Computed values

With DD-PBE0 on HSE06 geometries, we obtain for a substitutional K impurity at the Zn site in wurtzite zinc oxide [P63mc, no. 186] (charge 0, spin 1/2, about Cs symmetry, nucleus: K with 5 O at 2.39 to 3.16 Å, part of the defect, 2.39 Å from the atom with the most spin) an e²qQ/h of ³⁹K of 4.47 MHz and a site spin magnetisation (Voronoi-cell integration) of 0.023 electrons.
Calculations on potassium substituting for gallium (K$_{Ga}$) in GaN (charge -1, spin 1/2, about Cs symmetry, nucleus: K with 5 N at 2.33 to 3.12 Å, part of the defect, 2.33 Å from the atom with the most spin) with r2SCAN on HSE06 geometries yield an e²qQ/h of ³⁹K of 4.50 MHz and a site spin magnetisation (Voronoi-cell integration) of 0.042 electrons.